Simulation summary

Within DFT-r2SCAN, Cu5P in C2/m, monoclinic is found to have a CIELAB lightness of 85, a color coordinate a* of -1, a b* value of 6 and a chroma in the CIE L*a*b* colour space of 6.
Within r2SCAN+rVV10, AuGaSe2 in C2 is found to have a formation energy from the elements of -0.3 eV atom⁻¹.
Within DFT-r2SCAN, Sc3AlN2 in P63/mmc, hexagonal is found to have a ρ × λ (worst axis) of 93.0 ×10⁻¹⁶ Ω m².
Within DFT-r2SCAN, La2Au2Ge3 in Cmcm, orthorhombic is found to have an orbital-resolved DOS at EF for La 5d (eV⁻¹ per La atom) of 0.36, an orbital-resolved DOS at EF for La 4f (eV⁻¹ per La atom) of 0.083, an orbital-resolved DOS at EF for Au 5d (eV⁻¹ per Au atom) of 0.059, an orbital-resolved DOS at EF for Ge 4s (eV⁻¹ per Ge atom) of 0.029 and an orbital-resolved DOS at EF for Ge 4p (eV⁻¹ per Ge atom) of 0.16.
Within DFT-HSE06, C22H28Ag2N4O10S2 in P-1, triclinic is found to have a calculated lowest direct bandgap of 3.27 eV and a calculated band gap including spin-orbit coupling of 3.20 eV.
Experimentally, AgTe (orthorhombic, Pnma) has a band gap of 0.73 eV. Within DFT-HSE06, AgTe in C2/m, monoclinic is found to have a calculated bandgap of 0.0 eV.
AgRu(PO4)2 in C2/m, monoclinic was studied in DFT-r2SCAN, where its plasma frequency equals 0.82 eV, its vF,rms equals 1.86 ×10⁵ m/s, its interconnect figure of merit ρλ equals 150 ×10⁻¹⁶ Ω m², its minimum plasma frequency equals 0.14 eV, its maximum plasma frequency equals 1.39 eV and its figure of merit ρλ along the optimal transport axis equals 52.8 ×10⁻¹⁶ Ω m².
C4H4Mo2N2O6 in Pbca, orthorhombic was studied in r2SCAN+rVV10, where its formation energy from the elements equals -0.9 eV atom⁻¹.
Within DFT-r2SCAN, Zr12AgIn3 in P4/mmm, tetragonal is found to have an absorption cross section per unit volume of a small sphere in water from 400 to 700 nm of 16 μm²/μm³ and an absorption cross section per unit volume of a small sphere in water from 700 to 1350 nm of 4.1 μm²/μm³.
Within DFT-r2SCAN, Na2Sr(CO3)2 in R-3, rhombohedral is found to have an energy separation ΔE to the next valence band of 0.01 eV.
Within r2SCAN+U, MgMo2O2(PO4)2 in P-1, triclinic is found to have a pressure derivative of the band gap of -6.7 meV/GPa, a calculated hydrostatic deformation potential of the gap (dE_g/dlnV) of 0.72 eV, a calculated dE_g^dir/d ln V of 0.66 eV, a logarithmic derivative of the magnetic moment with respect to volume of 0.17 and a bulk modulus (K) of 107 GPa.
Within DFT-r2SCAN, Pt3Ag2 in P-3m1, trigonal is found to have a formation energy from the elements of 0.0 eV atom⁻¹.
TaMo9 in P21/m, monoclinic was studied in DFT-r2SCAN, where its mean atomic volume equals 16 Å³/atom.
Within DFT-r2SCAN, Zr6AlC4 in Cmcm, orthorhombic is found to have an elastic tensor component C44 of 97.7 GPa, an elastic tensor component C55 of 133 GPa and an elastic tensor component C66 of 149 GPa.
Ra(OH)2·H2O in Pmc21, orthorhombic was studied in r2SCAN+rVV10, where its Bader volume averaged over Ra sites equals 27.7 Å³, its Bader volume averaged over O sites equals 17.3 Å³ and its Bader volume averaged over H sites equals 2.1 Å³.
BiSc4TeSe2 in P2/m, monoclinic was studied in DFT-r2SCAN, where its Bader volume averaged over Bi sites equals 38.3 Å³, its Bader volume averaged over Sc sites equals 12.2 Å³, its Bader volume averaged over Te sites equals 37.4 Å³ and its Bader volume averaged over Se sites equals 30.4 Å³.